According to GGA-PBEsol, Fe3Ni3AlSb (space group Amm2) (+1.5% biaxial strain in the (001) plane) has a longest Al bond length in the first coordination shell of 2.636 Å and an out-of-plane strain ε_⊥ for the (001) orientation of -1.202 %.

According to GGA-PBEsol, InGaAl2N4 (space group Cm) (-2% biaxial strain in the (001) plane) has a longest Al bond length in the first coordination shell of 1.979 Å and an out-of-plane strain ε_⊥ for the (001) orientation of 1.596 %.

According to PBE+D3(BJ), AlB7N8 (space group Imm2) (at 4 GPa) has a longest Al bond length in the first coordination shell of 1.634 Å and a volumetric strain of -8.681 %.

According to GGA-PBEsol, CuAl2O2S2 (space group Imma) ([010] axis strained uniaxially by +0.5%) has a longest Al bond length in the first coordination shell of 1.953 Å and an average transverse strain of -0.083 %.

According to GGA-PBEsol, AlBN2 (space group Pmc2_1) ([100] axis strained uniaxially by +1%) has a longest Al bond length in the first coordination shell of 1.892 Å and an average transverse strain of -0.161 %.

According to GGA-PBE, Ga3AlAs2Bi2 (space group Pm) (-2% biaxial strain in the (001) plane) has a longest Al bond length in the first coordination shell of 2.790 Å and an out-of-plane strain ε_⊥ for the (001) orientation of 1.205 %.

According to GGA-PBEsol, AuAl2Bi2 (space group C2/c) ([001] axis strained uniaxially by -1%) has a longest Al bond length in the first coordination shell of 2.594 Å and an average transverse strain of 0.294 %.

According to r2SCAN+D3(BJ), AlB3N4 (space group Imm2) has a longest Al bond length in the first coordination shell of 1.690 Å.

At the GGA-PBEsol level, InGa2AlP4 (space group Amm2) shows a longest Al bond length in the first coordination shell of 2.406 Å.

According to r²SCAN, TiPtCuAl3 (space group Amm2) (at a pressure of 6 GPa) has a longest Al bond length in the first coordination shell of 2.812 Å and a volumetric strain of -3.675 %.

At the r²SCAN level, InGaAl2As2Sb2 (space group Pm) ((001) in-plane biaxial strain of -2.4%) shows a longest Al bond length in the first coordination shell of 2.640 Å and an out-of-plane strain ε_⊥ for the (001) orientation of 1.280 %.

At the GGA-PBEsol level, PdCu4Al4Sn (space group Cm) ((001) in-plane biaxial strain of +0.5%) shows a longest Al bond length in the first coordination shell of 3.165 Å and an out-of-plane strain ε_⊥ for the (001) orientation of -0.543 %.